## monoclinic TiMo$_3$S$_6$Se$_2$ (Cm), two-dimensional structure, layer number N = 1
PBE+D3(BJ) results
remark: doubtful
ionization potential: 5.74 eV

## GaSe, $\mathrm{Vac_{Se}}^{0}$ in a sheet, supercell of 32 atoms
DFT (LDA) results
ionization potential: 5.49 eV

## Nowotny–Juza LiMgAs (110) surface, 8.8 Å thick
DFT-PBE results
ionization potential: 4.54 eV

## Sn$_2$SeS$_3$, two-dimensional structure
hybrid DFT (HSE06) results
ionization potential: 7.09 eV

## tetragonal SnO$_2$ (100) surface (P4$_2$/nmc), 7.2 Å thick
DFT-PBE results
ionization potential: 6.72 eV
measured: SnO2 (P42/mnm): ionisation energy 7.9 eV (valence band maximum relative to vacuum)

## FeS$_2$, slab model of the (001) surface, approximately 8 Å thick, with Se on the outermost S sites
DFT-PBE results
ionization potential: 4.35 eV

## monoclinic ZnCd$_2$Hg$_3$S$_3$Te$_3$ (010) surface (Cm), 19.5 Å thick
r2SCAN+rVV10 results
ionization potential: 5.45 eV

## orthorhombic LaSeBr (010) surface (Pnma), 6.8 Å thick
DFT-PBE results
ionization potential: 5.87 eV

## GaAlTe$_2$, two-dimensional structure, biaxially strained in-plane by -0.8%
DFT-PBEsol results
remark: doubtful
ionization potential: 5.45 eV

## BaClBr (P4/nmm), (100) surface, 12.3 Å film
PBE0@PBE results
ionization potential: 8.56 eV

## orthorhombic Hg$_2$MgSTe$_2$ (100) surface (Imm2), 4.5 Å thick
hybrid DFT (HSE06) results
ionization potential: 5.72 eV

## alpha-quartz GeO$_2$ (0001) surface (P3$_2$21), 11.4 Å thick
DFT (r2SCAN) results
ionization potential: 8.70 eV